{"formula": "Cu16Ta3Nb12WO48", "sg": "P2", "xc": "r2SCAN meta-GGA", "largest atomic moment [μB]": 0.06, "magnetisation [T]": 0.01, "size of the spin polarisation at Fermi level [%]": 82, "lead of parallel spins over the best other order [meV per magnetic atom]": 6}
{"formula": "GaOF", "sg": "P41212", "case": "no spin", "xc": "r²SCAN+rVV10", "density [g/cm³]": 5.39, "cohesive energy [eV/atom]": 4.70}
{"formula": "Al3SbTe2Se", "sg": "Pc", "xc": "HSE06 hybrid DFT", "theoretical least direct gap [eV]": 2.42, "theoretical band gap with spin-orbit coupling [eV]": 2.19}
{"formula": "(11-20) Sn10Au4Pd11IrSb6 surface", "sg": "P-3m1", "xc": "DFT-LDA", "surface energy [J/m2]": 1.10}